DFT results

* CaF2-type chromium dioxide: r2SCAN meta-GGA total magnetic moment per atom 0.67 μB/atom; vs lab value: CrO2 (P42/mnm): saturation moment per atom = 0.667 μB (0 K)